DFT results

PET-MAD-S 1.6 (machine-learned potential) gives rhombohedral barium titanium oxide (under uniaxial strain of -0.5% in the [0001] direction) a strain energy E_s of 0.227 meV/atom and a uniaxial stress σ (positive in tension) of -1.139 GPa.

DFT-PBEsol gives HfSiSe (hafnium silicon selenide) (P4/nmm, no. 129) (+1% isotropic strain within the (001) plane) a mean in-plane stress σ_∥ (positive = tensile) of 2.207 GPa.

DFT-PBEsol gives In3NP2 (P3m1, no. 156) a bulk modulus of 77 GPa.

PET-OMat-S (machine-learned potential) predicts that PdNi (P-6m2) has a bulk modulus of 179 GPa.

rev-vdW-DF2 predicts that ScTaO4 (scandium tantalate) (P-4m2, no. 115) (in the unit cell of AlTaO4) has a calculated band-gap energy of 2.54 eV.

PBE+U predicts that Ag2MnGeO4 (Pc) has a largest on-site spin moment of 4.580 μ_B.

DFT-r2SCAN gives the strontium hafnium zirconium oxide Sr2HfZrO6 (P4/mmm, no. 123) a calculated band-gap energy of 4.04 eV.

PET-OMat-S (machine-learned potential) gives Ti2TaWAl8 (Imm2) (+0.75% uniaxial strain along [100]) a cell volume per atom of 15.8 A^3/atom.

DFT-PBE gives Cd3ZnS2Se2 (Pm, no. 6) (under uniaxial strain of -0.75% in the [010] direction) a maximum first-shell Se–neighbour separation r_max of 2.670 Å and a mean ε_trans of 0.242 %.

r2SCAN+rVV10 gives the Fe-Pt-Ni compound Fe2PtNi (Cmmm, no. 65) a DOS near E_F (about ±0.2 eV) of 0.580 states/eV per atom, a mean magnitude of the group velocity on the Fermi surface of 4.907 10⁵ m/s, a spin polarization near E_F of -51.70 % and a largest on-site spin moment of 3.022 μ_B.

PBE+U predicts that the thulium europium nickel arsenide TmEuNiAs2 (P6_3mc, no. 186) has a ΔE_f of -1.08 eV atom⁻¹.

DFT-PBEsol gives LuYO2F2 (R3m, no. 160) a calculated band-gap energy of 5.08 eV.